Calculated properties

## orthorhombic AlGaSr₂Se₅ in Cmc2₁, La-for-Sr substitution (LaSr), site at 0 0.12 0.38, multiplicity 4, Wyckoff letter a
HSE06 results
(1+/0) charge transition level above the VBM: 2.24 eV
(1+/0) charge transition level below the CBM: 0.03 eV

## (101)-oriented tetragonal ScInAs₂O₈ surface in I4̄m2, top layer In, then 2 O and, on the other side, top layer Sc, then 2 O
r²SCAN results
mean E_surf: 0.99 J/m^2
position of filled surface states above the valence band edge: 0.59 eV
offset of the empty surface band minimum below the bulk CBM: 0.50 eV
mean direction-averaged surface stress (tensile positive): 1.0 N/m

## tetragonal Ga₂MgGeN₄ in I4̄2m, Ge vacancy (VGe)
HSE06 results
remark: further charges may be stable
(4+/3+) charge transition level above the VBM: 0.70 eV
(4+/3+) charge transition level below the CBM: 2.73 eV
(3+/2+) charge transition level above the VBM: 0.79 eV
(3+/2+) charge transition level below the CBM: 2.63 eV
(2+/1+) charge transition level above the VBM: 1.26 eV
(2+/1+) charge transition level below the CBM: 2.17 eV

## triclinic C₁₂H₁₀Cd₂N₁₆ in P1̄
HSE06 results
calculated band gap energy E_g of the free-standing monolayer: 2.37 eV

## BaSr4O5 in C2/m, (31-2) surface, ending in BaSr4O5 over BaSr4O5, from the bulk band edges
HSE06 results
E_vac − E_VBM: 4.46 eV

## (010)-oriented orthorhombic AlBiBa₂S₅ surface in Cmc2₁, top layer S, then Bi
r²SCAN+rVV10 results
calculated E_g,surf: 1.77 eV

## (100)-oriented VMnO₃-II surface, top layer 2 O, then MnO
r²SCAN results
surface energy: 1.11 J/m^2

## Rb3YF6 in Fm-3m, (110) surface, ending in 2 F over Rb3YF2, from the bulk band edges
r²SCAN results
E_vac − E_VBM: 7.79 eV

## baddeleyite-type hafnium oxide, N-Sn pair (Nᵢ–Sn_{Hf})
r²SCAN results
metastable (4+/3+) charge transition level above the VBM: -0.62 eV
metastable (1−/2−) charge transition level above the VBM: 3.59 eV
metastable (2−/3−) charge transition level above the VBM: 2.39 eV

## CsFeCl4 in Pnma, (001) surface, ending in Cl over Cl and CsCl2, from the bulk band edges
r²SCAN+U+rVV10 results
conduction band minimum below the vacuum level: 5.09 eV

## spinel ZnGa2O4 in Fd-3m, Zn vacancy, in the growth that favours it most
r²SCAN with HSE06 band edges results
defect formation energy at mid-gap: 3.54 eV

## orthorhombic Y₄N₂S₃ in Pnnm, interstitial H (Hᵢ)
DD-RSH-CAM results
remark: further charges may be stable
(1+/1−) charge transition level above the VBM: 2.26 eV
(1+/1−) charge transition level below the CBM: 0.28 eV